First-principles data

orthorhombic Pt2PdSrO6 (space group Cmmm, orthorhombic) by MACE-MPA-0 (machine-learned potential) (remark: without LO-TO splitting) → highest-frequency Γ mode without LO–TO splitting 577 cm-1
tetragonal Ga2Ru2LaB (space group P4/mmm, tetragonal) by DFT (PBEsol) (remark: without LO-TO splitting) → highest-frequency Γ mode without LO–TO splitting 571 cm-1
cubic ScGd3O (space group Pm-3m, cubic), +2.4% biaxial strain parallel to (001) by MACE-MPA-0 (machine-learned potential) (remark: not the ground state; without LO-TO splitting) → highest-frequency Γ mode without LO–TO splitting 332 cm-1
monoclinic Al3Ni (space group C2/m, monoclinic), +2% axial strain along [100] at fixed cross-section by PET-OMAD-S (machine-learned potential) (remark: without LO-TO splitting) → highest-frequency Γ mode without LO–TO splitting 384 cm-1
FePd7 (space group Fm-3m) by MACE-MPA-0 (machine-learned potential) (remark: without LO-TO splitting) → highest-frequency Γ mode without LO–TO splitting 232 cm-1
hexagonal PbAuPr (space group P63mc, hexagonal) by PET-OMat-S (machine-learned potential) (remark: without LO-TO splitting) → highest-frequency Γ mode without LO–TO splitting 136 cm-1
rhombohedral Al2ScCNO (space group R-3m, rhombohedral), uniaxial [11-20] strain of -1.5% by DFT (PBEsol) (remark: without LO-TO splitting) → highest-frequency Γ mode without LO–TO splitting 714 cm-1
VFeSb (space group F-43m) by DFT (PBEsol) (remark: without LO-TO splitting) → highest-frequency Γ mode without LO–TO splitting 283 cm-1
rhombohedral ordered Ta0.6Nb0.4 (space group R-3m, rhombohedral), constrained to the Ta3Mo2 lattice by DFT (r2SCAN) (remark: without LO-TO splitting) → highest-frequency Γ mode without LO–TO splitting 205 cm-1
trigonal Al3GaAs3Sb (space group P3m1, trigonal), +1.2% biaxial strain parallel to (0001) by DFT (PBEsol) (remark: without LO-TO splitting) → highest-frequency Γ mode without LO–TO splitting 358 cm-1
triclinic ordered Al0.5Ga1.5Te3 (space group P1, triclinic) by B3LYP (remark: without LO-TO splitting) → highest-frequency Γ mode without LO–TO splitting 332 cm-1
orthorhombic GaTi3C (space group Cmcm, orthorhombic), uniaxial [001] strain of -1.6% by MACE-MPA-0 (machine-learned potential) (remark: without LO-TO splitting) → highest-frequency Γ mode without LO–TO splitting 502 cm-1
orthorhombic RbHS (space group Cmcm, orthorhombic), 6 GPa by DFT (r2SCAN) (remark: without LO-TO splitting) → highest-frequency Γ mode without LO–TO splitting 2728 cm-1
CdSnS2 (space group P4/mmm), on the lattice of CdPbS2 by SevenNet-0 (machine-learned potential) (remark: without LO-TO splitting) → highest-frequency Γ mode without LO–TO splitting 111 cm-1
monoclinic GaAl3S4Se2 (space group Cm, monoclinic) by DFT (r2SCAN) (remark: without LO-TO splitting) → highest-frequency Γ mode without LO–TO splitting 491 cm-1
RhTeS2 (space group C2/m), +0.8% biaxial strain in the (001) plane by HISS (remark: without LO-TO splitting) → highest-frequency Γ mode without LO–TO splitting 383 cm-1
NiGa (space group Cmcm) by HISS (remark: without LO-TO splitting) → highest-frequency Γ mode without LO–TO splitting 266 cm-1
hexagonal Cu5Ta (space group P-62m, hexagonal) by PET-MAD-S 1.6 (machine-learned potential) (remark: without LO-TO splitting) → highest-frequency Γ mode without LO–TO splitting 229 cm-1
tetragonal NbV4C4 (space group I4/m, tetragonal) by DFT (PBEsol) (remark: without LO-TO splitting) → highest-frequency Γ mode without LO–TO splitting 713 cm-1
monoclinic Ga3GeCN3 (space group Pm, monoclinic), constrained to the Ga3SiCN3 lattice by DFT (r2SCAN) (remark: without LO-TO splitting) → highest-frequency Γ mode without LO–TO splitting 795 cm-1
rhombohedral ZnCd4STe4 (space group R3m, rhombohedral), -1% biaxial strain parallel to (11-20) by PET-MAD-S 1.6 (machine-learned potential) (remark: without LO-TO splitting) → highest-frequency Γ mode without LO–TO splitting 272 cm-1
CdRuPdIn (space group F-43m) by AM05 (remark: without LO-TO splitting) → highest-frequency Γ mode without LO–TO splitting 189 cm-1
tetragonal Bi2PtLa (space group P4/nmm, tetragonal) by hybrid DFT (HSE06) (remark: without LO-TO splitting) → highest-frequency Γ mode without LO–TO splitting 128 cm-1
tetragonal In2Rh3Nb (space group P4/mmm, tetragonal) by DFT (PBEsol) (remark: without LO-TO splitting) → highest-frequency Γ mode without LO–TO splitting 226 cm-1